First-principles data

With r2SCAN+rVV10, we obtain for the reaction MoO2Cl2 → MoO2Cl* + Cl* at a full inhibitor layer of (dimethylamino)trimethylsilane (bound by SiMe3(NMe2) + H* → SiC3H9* + C2H7N; 2.5 per nm²) on amorphous HfO2 surface bearing 6.7 OH groups per nm² (A = 1.19 nm² per cell) (remark: one patch of a glass that a learned potential made) a reacting Mo–O bond distance at the saddle point of 3.10 angstrom, a reacting Cl–Hf bond distance at the saddle point of 3.40 angstrom, a reacting Mo–Cl bond distance at the saddle point of 2.27 angstrom and a reacting O–Hf bond distance at the saddle point of 2.09 angstrom.